First-principles data

According to r²SCAN, V2FeNiIr2Al2 (P-4m2) has an enthalpy of formation of -0.59 eV atom⁻¹.

At the HSE level, LiDyO2 (P21/c) (remark: 4f levels left out) shows a calculated lowest direct bandgap of 5.61 eV.

At the r²SCAN level, Ti3MoAl (Cmcm) shows a color coordinate L* of 81, a CIELAB a* of -1, a CIELAB b* (+ yellow, − blue) of 5 and a C* of 5.

At the r2SCAN+U level, CrMgCaNaSi4O12 (No. 5) shows an opposite-spin valence band edge below the VBM of 0.82 eV and a spin splitting between the conduction band edges of 1.12 eV.

According to r²SCAN, PdHg2F8 (No. 12) has an average Bader volume per Hg atom of 16.9 Å³, an average Bader volume per Pd atom of 10.4 Å³ and an average Bader volume per F atom of 13.5 Å³.

At the HSE level, C4H7N3O2 (No. 14) shows a calculated Eg of 4.78 eV.

At the r²SCAN level, SrCa2Ti2O7 (I4/mmm) shows a hole effective mass in the ab plane of 2.1 mₑ and a hole effective mass along the c axis of 1.0 mₑ.

At the HSE level, C8H10MnN12 (P-1) shows a calculated lowest direct bandgap of 3.03 eV.

At the r²SCAN level, Cu2Pd7 (No. 12) shows an enthalpy of formation of -0.05 eV atom⁻¹.

At the r²SCAN level, ZnGaAl6 (P4/mmm) shows a reflectivity (450 nm) of 90 %, a reflectivity (550 nm) of 89 %, a reflectivity (633 nm) of 86 % and a reflectivity (650 nm) of 85 %.

At the r²SCAN level, TiRhAl (P63/mmc) shows an average Bader charge of Ti of 1.20 e, an average Bader charge of Rh of -2.63 e and an average Bader charge of Al of 1.43 e.

According to r²SCAN, AuAg3Hf4 (No. 99) has a per-atom electron population of the occupied Hf(5d) states of 3.1, a centre of gravity of the occupied Hf 5d states with respect to the Fermi energy of -1.87 eV, a per-atom electron population of the occupied Ag(4d) states of 9.7, a centre of gravity of the occupied Ag 4d states with respect to the Fermi energy of -5.49 eV, a per-atom electron population of the occupied Au(5d) states of 9.5 and a centre of gravity of the occupied Au 5d states with respect to the Fermi energy of -5.30 eV.

According to r²SCAN, Nb2Zr4C3Sb3 (No. 15) has a DOS at EF of 0.48 per eV per atom.

According to r2SCAN+U, MoYO3 (No. 62) has an average Bader volume per Y atom of 12.3 Å³, an average Bader volume per Mo atom of 12.0 Å³ and an average Bader volume per O atom of 12.5 Å³.

According to r²SCAN, InScS2 (No. 160) has an average Bader volume per Sc atom of 10.1 Å³, an average Bader volume per In atom of 26.2 Å³ and an average Bader volume per S atom of 27.3 Å³.

At the r2SCAN+U level, V4OF11 (P1) shows a m*h,a of 5.2 mₑ and a hole effective mass mh* at 3° from the b* axis of 11 mₑ.

According to r²SCAN, CoFe2 (No. 65) has a plasma frequency of 5.99 eV, an rms band velocity at the Fermi level of 6.21 ×10⁵ m/s, a bulk resistivity × electron mean free path of 11.5 ×10⁻¹⁶ Ω m², a lowest plasma frequency ωp of 5.84 eV, a maximum plasma frequency of 6.17 eV and a resistivity–mean free path product along the best axis of 11.3 ×10⁻¹⁶ Ω m².

At the r²SCAN level, Pt3RuNi4 (No. 12) shows a net magnetization of 0.78 Bohr magnetons per atom.

According to r²SCAN, GaZn2Pt (No. 194) has an average Bader volume per Pt atom of 21.9 Å³, an average Bader volume per Zn atom of 13.3 Å³ and an average Bader volume per Ga atom of 14.1 Å³.

At the r²SCAN level, Sr3Pd5Al6 (Pmmn) shows a cell volume per atom of 20.8 Å3/atom.

At the r2SCAN+U level, VRhMnO6 (No. 163) shows an average Bader volume per Mn atom of 6.7 Å³, an average Bader volume per Rh atom of 10.8 Å³, an average Bader volume per V atom of 6.1 Å³ and an average Bader volume per O atom of 10.3 Å³.

According to r²SCAN, BaRuF6 (R-3m) has a density ρ of 5.01 g/cc.

According to r²SCAN, ordered WMnFeGa0.5Al0.5 (No. 115) has a W 5d partial density of states at the Fermi level per eV per W atom of 0.21, a Mn 3d partial density of states at the Fermi level per eV per Mn atom of 0.40, a Fe 3d partial density of states at the Fermi level per eV per Fe atom of 0.37, a Ga 4s partial density of states at the Fermi level per eV per Ga atom of 0.008, a Ga 4p partial density of states at the Fermi level per eV per Ga atom of 0.088 and an Al 3p partial density of states at the Fermi level per eV per Al atom of 0.11.

According to r²SCAN, ZnCa2 (No. 140) (remark: metallic, and in good metals electrons carry most of the heat) has a bulk-to-shear modulus ratio of 2.05, a longitudinal acoustic velocity of 4.21 km/s, a transverse elastic wave velocity vt of 2.29 km/s, an average sound velocity of 2.55 km/s, a Debye temperature θD of 242 K and a κph,min of 0.50 W m⁻¹ K⁻¹.

At the r²SCAN level, Ga2ZnPdMg (No. 11) shows a cell volume per atom of 16.8 Å3/atom.

According to r2SCAN + SOC, C15H16INO (No. 2) has a spin-orbit-induced spin splitting in the valence band of 0.00 meV, a coefficient α of the SOC-induced valence-band spin splitting of 0.00 eV Å, a conduction-electron spin splitting of 0.00 meV and a k-linear conduction-band spin-splitting coefficient of 0.00 eV Å.

According to r2SCAN+rVV10, HfCdCs2Te4 (No. 70) has an energy above the hull (EAH) of 16 meV per atom, an atomisation energy per atom of 3.50 eV atom⁻¹, a density ρ of 5.20 g/cc and a DFT+SOC formation energy of -1.044 eV atom⁻¹.

According to r2SCAN+rVV10, BiScBa (No. 139) has a compression modulus of 38 GPa.

At the r²SCAN level, FeCeSi (No. 129) shows a resistivity × MFP, worst axis of 76.4 ×10⁻¹⁶ Ω m².

At the r²SCAN level, Ga4PbS7 (No. 7) shows a per-atom electron population of the occupied Pb(6s) states of 1.9, a normalized first moment of the occupied Pb 6s projected density of states about the VBM of -6.57 eV, a per-atom electron population of the occupied Pb(6p) states of 1.4, a per-atom electron population of the occupied Ga(4s) states of 1.0, a normalized first moment of the occupied Ga 4s projected density of states about the VBM of -7.20 eV and a per-atom electron population of the occupied Ga(4p) states of 1.7.

According to r2SCAN+U, Y2Co(SO4)2(TeO3)2 (P-1) has an asymptotic Curie temperature of -2.8 K.

According to r2SCAN+rVV10, TlCsSb (No. 2) has a Tl 6s partial density of states at the Fermi level per eV per Tl atom of 0.001, a Tl 6p partial density of states at the Fermi level per eV per Tl atom of 0.020, a Sb 5s partial density of states at the Fermi level per eV per Sb atom of 0.001 and a Sb 5p partial density of states at the Fermi level per eV per Sb atom of 0.040.